DFT results

CaIn4Rh [#51] was studied in r²SCAN, where its net spin moment equals 0.0 Bohr magnetons per atom.
The (110) surface plane of MoTa2Ti [#216] was studied in r²SCAN (remark: on (110), O next to Ta and Ti, H to Mo and Ta), where its r2SCAN activation energy for dissociation of adsorbed H2O equals 0.10 eV and its r2SCAN TS energy for H2O dissociation relative to the gas-phase molecule and clean surface equals -0.777 eV.
Within r²SCAN, GeMnPa [#12] is found to have a density ρ of 11.05 g/cm³, an energy above the convex hull of competing phases of 43 meV per atom, a cohesive energy of the solid of 4.82 eV per atom and a total density of states (TDOS) at EF of 0.40 per eV per atom.
Within DD-r²SCANH with spin-orbit coupling, SrNH [Pnma] is found to have a calculated electronic band gap of 4.0 eV.
Within r²SCAN, a neutral O vacancy (V_O) in Be3K4O5 [#15] is found to have a vacancy-induced change in total magnetic moment of 0.00 Bohr magnetons.
Within r²SCAN, I4K6O [#167] is found to have a high-frequency dielectric constant ε∞ (r2SCAN) of 2.75.
Bi3LaTe6 [#160] was studied in HSE, where its calculated direct gap Eg^dir equals 1.14 eV.
The (100) surface of SrZrGeO5 [C2/c] was studied in r²SCAN+rVV10, where its EA (semi-local DFT) equals 2.45 eV and its IE (semilocal DFT) equals 6.80 eV.
F3Ga [#167] was studied in r²SCAN, where its net spin moment equals 0.0 Bohr magnetons per atom.
The (010) surface plane of LiO3Ta [#62] was studied in RPBE, where its RPBE molecular adsorption energy of H2O equals -0.70 eV.
TiNb2Mo [Fm-3m] was studied in r²SCAN, where its modulus of rigidity equals 40 GPa and its Young's modulus equals 111 GPa.
The (110) surface plane of GeNb5 [#65] was studied in LDA, where its γ_surf equals 2.4 J/m².
Within r²SCAN, the (11-2) surface plane of Cu2MgSSe3Si [#8] is found to have a γ_surf of 0.5 J/m².
CoScSi2Zr [#12] was studied in r²SCAN, where its K0 equals 142 GPa.
Within HSE, CuMg3O4 [I4/mmm] is found to have a calculated direct gap Eg^dir of 1.88 eV.
Within r²SCAN+rVV10, CdHg2Te3 [#36] is found to have a modulus of rigidity of 13 GPa and a Young's modulus of 35 GPa.
Within r²SCAN+rVV10, CdMgSe4Zn2 [#82] is found to have a smallest vertical gap to the next band up among states near the conduction band edge of 1.39 eV, an electron effective mass in the lightest direction of 0.15 m₀, an electron effective mass in the heaviest direction of 0.16 m₀, a magnitude of the exchange splitting of the conduction band edge of 0.00 eV, a splitting between the lowest and next conduction bands at the conduction band minimum of 1.46 eV and a closest approach in energy of the top valence band to the next lower band around the VBM of 0.00 eV.
A neutral N vacancy in Zr3CN2 [P-3m1] was studied in r²SCAN, where its vacancy-induced change in total magnetic moment equals 0.00 Bohr magnetons.
Within r²SCAN, F5KN [#2] is found to have a density ρ of 2.03 g/cm³, an energy above the convex hull of competing phases of 22 meV per atom and a cohesive energy of the solid of 2.59 eV per atom.
The (010) surface plane of BeGe2N4Zn [#7] was studied in r²SCAN, where its ionization potential equals 5.7 eV.
A single germanium impurity atom in N2NbTi [#123] was studied in r²SCAN, where its E_sol(Ge_N) equals 3.82 eV, its ΔH_sol(Ge on N site) at saturation equals 4.28 eV and its relaxation volume of Ge on the N site equals 13.3 Å^3.
BiCdCsTe3 [#63] was studied in r²SCAN with spin-orbit coupling, where its signed inversion gap at the r2SCAN level (positive if normal, negative if inverted) equals 0.68 eV.
Within r²SCAN, BiAsO4 [P21/c] is found to have a density ρ of 7.14 g/cm³, an energy above the convex hull of competing phases of -135 meV per atom and a cohesive energy of the solid of 4.18 eV per atom. When it is measured, the density is 7.14 g/cm³ (monoclinic, 298 K).
Within r²SCAN, In2Pd2Y [#11] is found to have a density ρ of 8.28 g/cm³, an energy above the convex hull of competing phases of 33 meV per atom, a cohesive energy of the solid of 4.17 eV per atom and a total density of states (TDOS) at EF of 0.36 per eV per atom.